Simulation summary

Task: estimate the rVV10 result for tetragonal fluorine (I4/m, tetragonal).
Answer: frequency of the lowest Γ-point optical mode (negative values denote imaginary frequencies) -65.95 cm⁻¹

Task: estimate the rev-vdW-DF2 result for tetragonal PbBa₄Te₅ (I4/mmm, tetragonal).
Answer: frequency of the lowest Γ-point optical mode (negative values denote imaginary frequencies) -51.49 cm⁻¹

Task: estimate the PBEsol result for monoclinic BeMg₂Se₃ (Cc, monoclinic) (fixed Mg₂BeS₃ cell).
Answer: frequency of the lowest Γ-point optical mode (negative values denote imaginary frequencies) 39.68 cm⁻¹

Task: estimate the r²SCAN result for ZrRuTe (F-43m).
Answer: frequency of the lowest Γ-point optical mode (negative values denote imaginary frequencies) 180.5 cm⁻¹

Task: estimate the rVV10 result for trigonal sulphur (P3₂21, trigonal) (remark: doubtful: it relaxed to a cell whose proportions differ from the given one's by over 8%).
Answer: frequency of the lowest Γ-point optical mode (negative values denote imaginary frequencies) 19.64 cm⁻¹

Q: What does HSE12s give for TaIr (Cmmm) (on the lattice of VIr)?
A: The frequency of the lowest Γ-point optical mode (negative values denote imaginary frequencies) is 126.8 cm⁻¹.

Task: estimate the MACE-MPA-0 (machine-learned potential) result for rhombohedral LaBaNO (R3m, rhombohedral) ((101̄0) biaxial strain, ε_∥ = +1.5%, ε_⊥ = 0).
Answer: frequency of the lowest Γ-point optical mode (negative values denote imaginary frequencies) 31.08 cm⁻¹

Q: What does r²SCAN give for SrTiSi2O7 (Cmcm) (-0.75% uniaxial strain along [001])?
A: The frequency of the lowest Γ-point optical mode (negative values denote imaginary frequencies) is 72.59 cm⁻¹, the average electronic part of the relative permittivity is 3.082 and the static refractive index n(0) averaged over directions is 1.756.

Q: What does PBEsol give for orthorhombic MgCa₄Te₅ (Immm, orthorhombic) (+2% (001) biaxial strain)?
A: The frequency of the lowest Γ-point optical mode (negative values denote imaginary frequencies) is -46.58 cm⁻¹, the average electronic part of the relative permittivity is 7.170 and the static refractive index n(0) averaged over directions is 2.678.

Q: What does MEAM (force field) give for WNi4 (I4/m) (+2.4% uniaxial strain along [110])?
A: The frequency of the lowest Γ-point optical mode (negative values denote imaginary frequencies) is 182.0 cm⁻¹.

Task: estimate the PBEsol result for orthorhombic Mo₃Ge₄Si₂ (C222, orthorhombic).
Answer: frequency of the lowest Γ-point optical mode (negative values denote imaginary frequencies) 132.3 cm⁻¹

Task: estimate the PBEsol result for triclinic ZnAu₂GeTe₂Se₂ (P1, triclinic).
Answer: frequency of the lowest Γ-point optical mode (negative values denote imaginary frequencies) 31.63 cm⁻¹